Simulation summary

bilayer of H-WSeTe (Se-W-Te from the bottom) in AbA CbC stacking, stacking listed bottom to top, anions in uppercase
functional: r2SCAN+rVV10
remark: not checked against measurements
total energy minus that of the AbA BaB stacking sequence: 30.21 meV per unit cell
dipole potential step (upper vacuum relative to lower vacuum): 1362.0 mV
sheet density of electrons donated by the lower layer to the upper layer: 4.19 ×10¹² cm⁻²